Calculated properties

SbAsS2I2 (P21/m), 4 + 4 superlattice
functional: r2SCAN+D3(BJ)
remark: doubtful
hole conductivity effective mass (directional harmonic mean): 0.625 m₀

Mg<sub>2</sub>ZnCdTe<sub>4</sub> (P-4m2), 2:2 superlattice
functional: PET-MAD-S 1.6+D3(BJ) (machine-learned potential)
cell volume per atom: 32.0 Å³/atom

BiSbSeTe<sub>2</sub>, two-dimensional crystal, 180°-twisted bilayer, Te-on-Sb stacking
functional: MACE-MPA-0+D3(BJ) (machine-learned potential)
binding energy per unit area between the two layers: 0.422 J/m^2

LiCdB<sub>2</sub> (P-6m2), 3:3 superlattice
functional: PBEsol
density of states within about 0.4 eV of the Fermi energy: 0.177 states/eV per atom

FePdNi2 (P4/mmm)
functional: PBEsol
unit-cell parameter a: 3.636 Å
lattice constant c: 3.588 Å
crystallographic density D<sub>x</sub>: 9.791 g/cc
average nearest-neighbor distance: 2.554 Å
mean separation ⟨d⟩ between nickel and its 12 closest neighbors: 2.560 Å

Li<sub>2</sub>Al<sub>3</sub>Ag<sub>3</sub> (Pmmm), 1:1 superlattice
functional: TPSS
calculated VBM–CBM gap: 0.00 eV

Na<sub>2</sub>MgGeO<sub>4</sub> (C2/m)
functional: PBEsol
formation energy from the elements: -2.03 eV/atom

MgCdHg2Te4 (Pc), 2 + 2 superlattice
functional: SevenNet-0+D3(BJ) (machine-learned potential)
formation energy from the elements: -0.34 eV/atom